Simulation summary

We ran r²SCAN on ordered Rb1.5Li0.5AgBi (space group No. 6) and found that its volume is 36.5 Å³ per atom.

When a sheet of BiSbTe3 (space group P21/m) (1 layer) is calculated with LDA, the ionization potential is 5.39 eV.

When HfMoO4 (space group Cmmm) is calculated with r2SCAN+D3(BJ)-ATM, the spin polarisation near the Fermi level is 99.98 % and the largest spin moment on one atom is 1.336 μB.

We ran GGA-PBEsol on a (100)-cut slab of YMnSiN (roughly 7 angstroms thick, using the ordered phase's crystallographic axes, outermost manganese atoms replaced by cobalt) and found that its work function is 3.70 eV.

We ran PET-OMat-S (machine-learned potential) on ordered Mg0.25Cd0.25Hg0.5Te0.875Se0.125 (space group No. 107) and found that its volume is 28.1 Å³ per atom.

In experiments on USb (Fm-3m), the ordered moment is 2.73 μB (for U). We ran r²SCAN on USb (space group Pm-3m) and found that its density of states within about 0.2 eV of the Fermi level is 0.498 states/eV per atom, its mean Fermi velocity is 2.231 10⁵ m/s, its spin polarisation near the Fermi level is 69.32 % and its largest spin moment on one atom is 2.799 μB.

We ran GGA-PBEsol on a neutral Mg vacancy in MgNiIn5 (space group P4/mmm) (28-atom cell) and found that its density of states within about 0.4 eV of the Fermi level is 0.439 states/eV per atom.

When B20 NiSi (space group No. 198) is calculated with r²SCAN, the density of states within about 0.4 eV of the Fermi level is 0.329 states/eV per atom.

We ran r²SCAN on a (110)-cut slab of MoCr (thickness t ≈ 10 Å) and found that its work function is 4.68 eV.

When Se on the P site in Cu5AlP (space group No. 123) (substitution level 1/4) is calculated with r²SCAN, the density of states within about 0.4 eV of the Fermi level is 0.310 states/eV per atom.

When CdSn3Se4 (space group P4/mmm) is calculated with HSE (remark: doubtful: it includes the strain energy of another functional's geometry), the formation energy is -0.43 eV per atom.

We ran GGA-PBEsol on a (0001)-oriented surface of PdAu12In6 (space group No. 148) (film 8.0 angstroms in thickness) and found that its work function is 4.63 eV.

We ran HISS on La2PtAu3Al4 (space group P-4m2) and found that its density of states within about 0.4 eV of the Fermi level is 0.434 states/eV per atom.

When HfZr2C3 (space group No. 139) is calculated with HSE, the calculated band gap is 0.00 eV.

We ran HSE06+BSE on the (101) surface of Tl2PtCl4Br2 (space group I4/mmm) (5.7 Å film) and found that its binding energy of the lowest direct exciton is 2.086 eV and its energy of the lowest bright exciton is 2.552 eV.

When a substitutional Nb impurity in hcp Ag (space group No. 194) (4.17% Nb-doped) is calculated with r²SCAN, the density of states within about 0.4 eV of the Fermi level is 0.357 states/eV per atom.

When a neutral Sn-on-Sb antisite (site 2 of 4) in Au4In3SnSb4 (space group Cm) (36-atom cell) is calculated with BEEF-vdW, the density of states within about 0.4 eV of the Fermi level is 0.399 states/eV per atom.

We ran r²SCAN on ordered In0.5Ga0.5Se0.75S0.25 (space group No. 42) and found that its density is 5.200 g/cm³, its mean distance to the nearest neighbour is 2.558 Å, its lattice constant a is 6.268 Å, its lattice constant b is 11.37 Å, its lattice constant c is 11.43 Å and its mean distance from Se to its 2 nearest neighbours is 2.434 Å.

When a neutral Cd-on-Zn antisite (site 3 of 3) in CdZn3SnO6 (space group R3m) (33-atom cell, from the pure elements) is calculated with HSE (remark: doubtful: it includes the strain energy of another functional's geometry), the formation energy is 0.95 eV.

We ran SevenNet-0 (machine-learned potential) on CaYPd4Al2 (space group No. 187) and found that its shear modulus (Hill average) is 28.38 GPa, its Young's modulus (Hill average) is 76.54 GPa, its elastic constant C11 is 146.3 GPa, its elastic constant C12 is 88.83 GPa, its elastic constant C13 is 59.92 GPa and its elastic constant C33 is 89.86 GPa.

When BiSbSeTe2 (space group No. 8) is calculated with r2SCAN+D3(BJ), the formation energy is -0.24 eV per atom.

We ran r2SCAN+SOC on a (11-20)-oriented surface of W2Al (space group No. 164) (film 11.1 angstroms in thickness) and found that its work function is 4.87 eV.

When NbCo4Ni (space group No. 216) is calculated with r2SCAN+rVV10, the density of states within about 0.4 eV of the Fermi level is 1.067 states/eV per atom, the spin polarisation near the Fermi level is -58.95 % and the largest spin moment on one atom is 1.756 μB.

We ran r²SCAN on the (100) surface of BaBiS2F (space group P4/nmm) (10.5 Å film) and found that its ionization potential is 4.50 eV.

When the (11-20) surface of BiInO3 (space group R3c) (8.8 Å film) is calculated with r2SCAN+D3(BJ), the calculated band gap is 2.55 eV.

When a (100)-oriented surface of Cr2MnZnF8 (space group No. 12) (film 6.8 angstroms in thickness) is calculated with r²SCAN (remark: not the ground state), the surface energy is 0.63 J/m².

We ran SOGGA11 on D022 NbPd3 (space group No. 139) and found that its density of states within about 0.4 eV of the Fermi level is 0.523 states/eV per atom.

When Na2AgI2Cl (space group No. 71) is calculated with LDA, the bulk modulus is 29 GPa.

We ran r²SCAN on ScAs (space group Cmcm) and found that its density of states within about 0.4 eV of the Fermi level is 0.131 states/eV per atom.

We ran HSE on a (110)-oriented surface of MgIrZn (space group No. 107) (film 17.8 angstroms in thickness) and found that its calculated band gap is 0.00 eV.

When Fe2NiGa (space group No. 139) is calculated with HSE (remark: doubtful: it includes the strain energy of another functional's geometry), the formation energy is -0.16 eV per atom.

We ran HSE on a neutral Mg monovacancy in KLiMgO2 (space group No. 12) (pure-element reservoirs, 30-atom supercell) (remark: doubtful: it includes the strain energy of another functional's geometry) and found that its formation energy is 7.54 eV.